Crystal	Symmetry	Case	Method	Remark	Ionization potential [eV]	observed
orthorhombic LiLa<sub>2</sub>O<sub>3</sub>H	Immm	(010) slab, 7.5 Å slab	BLYP+D3	-	4.1	-
orthorhombic Cd<sub>2</sub>ZnSeTe<sub>2</sub>	Cmc2<sub>1</sub>	(100) slab, 13.2 Å slab	DFT (LDA)	-	5.5	-
monoclinic YHOSe	P2<sub>1</sub>/m	(100) slab, 20.6 Å slab	DFT (PBEsol)	-	5.2	-
Sn2Pt2SSe7	Cm	sheet, 2 layers	HSE03	doubtful	6.1	-
BeCdO2	I-42d	(110) surface, 4.9 Å film	DFT (PBEsol)	-	5.9	-
Sn<sub>2</sub>PtS<sub>5</sub>Se	-	neutral Sn vacancy (V<sub>Sn</sub>) (next to 5 S and 1 Se) in a sheet, 27 atoms per supercell	DFT (r2SCAN)	doubtful	6.4	-
triclinic H<sub>2</sub>PbAlO<sub>2</sub>F<sub>3</sub>	P-1	(010) slab, 11.6 Å slab	DFT (r2SCAN)	-	7.1	-
monoclinic Pb<sub>2</sub>HgO<sub>2</sub>Cl<sub>2</sub>	C2/m	(010) slab, 9.7 Å slab	DFT (PBEsol)	-	5.7	-
La2ZnIrO6 (010)	P21/c	11.5 Å film	r²SCAN+D3(BJ)	-	4.7	-
trigonal RbSnInCl<sub>6</sub>	P312	(11-20) slab, 3.5 Å slab	DFT (PBEsol)	-	6.6	-
rhombohedral ordered In<sub>0.8</sub>Al<sub>0.2</sub>As<sub>0.6</sub>Sb<sub>0.4</sub>	R3m	(11-20) slab, 4.4 Å slab	DFT (r2SCAN)	-	5.3	-
triclinic ordered In<sub>0.5</sub>Al<sub>0.5</sub>As<sub>0.25</sub>Sb<sub>0.75</sub>	P1	(010) slab, 6.6 Å slab	DFT (r2SCAN)	-	5.0	-
rhombohedral Rb<sub>2</sub>K<sub>2</sub>BeAs<sub>2</sub>	R-3m	(11-20) slab, 5.7 Å slab	DFT (r2SCAN)	-	1.8	-
pyrite-type PbO2	Pa-3	(110) surface, 5.7 Å film	DFT (LDA)	-	6.9	-
magnesium acetylide	-	film, in (110) orientation,, thickness ≈ 14 Å, Ge substituted for the outermost C	HSEsol	-	5.9	-
BeZn2S3	Imm2	(010) surface, 21.9 Å film	hybrid DFT (HSE06)	-	6.6	-
orthorhombic ferrous sulfate	Pmn2<sub>1</sub>	(100) slab, 8.9 Å slab	GAM	not the ground state	5.2	-
W2S3Se	Pc	sheet, 1 layer	DFT (LDA)	doubtful	5.4	-
rhombohedral ordered Ga<sub>0.6</sub>Al<sub>0.4</sub>P<sub>0.8</sub>Sb<sub>0.2</sub>	R3m	(11-20) slab, 3.9 Å slab	HISS	-	6.2	-
monoclinic lithium fluorosulfonate	C2/m	2D form, 2L	mBEEF	-	8.7	-
rhombohedral CdInSbSe	R3m	(11-20) slab, 9.0 Å slab	DFT (PBEsol)	-	5.1	-
Sr2SnO4	Cmce	(110) surface, 7.8 Å film	WC	-	4.9	-
LaSe2	P21/c	(001) surface, 12.6 Å film	DFT (r2SCAN)	-	4.9	-
monoclinic ordered BeHg<sub>0.5</sub>Zn<sub>1.5</sub>S<sub>3</sub>	C2	(100) slab, 16.7 Å slab	DFT (PBEsol)	-	6.0	-
Te	P3121	(0001) surface, 6.0 Å film	DFT (LDA)	-	5.5	Te (P3121): ionisation energy = 4.9 eV (sum of gap and electron affinity)
monoclinic BaI<sub>2</sub>O<sub>6</sub>	C2/c	(110) slab, 12.3 Å slab	hybrid DFT (HSE06)	-	7.4	-
K<sub>2</sub>CaBr<sub>4</sub>	-	film, in (100) orientation,, film thickness ~12 Å, plane indexed on the ordered lattice	HISS+SOC	-	7.2	-
YSc2N3	P21/m	(100) surface, 16.9 Å film	mTASK	-	2.0	-
triclinic BiTe<sub>2</sub>Br<sub>4</sub>	P-1	2D form, 1-layer slab	DFT (LDA)	-	6.4	-
monoclinic CsMgInAs<sub>2</sub>	C2/m	(010) slab, 4.4 Å slab	hybrid DFT (HSE06)	-	4.4	-
tetragonal ordered CuIn<sub>0.5</sub>Al<sub>0.5</sub>Se<sub>2</sub>	I-42m	(100) slab, 8.5 Å slab	vdW-DF2	-	5.1	-
tetragonal K<sub>5</sub>AuI<sub>4</sub>	I4/mmm	(100) slab, 9.8 Å slab	DFT (PBEsol)	-	5.1	-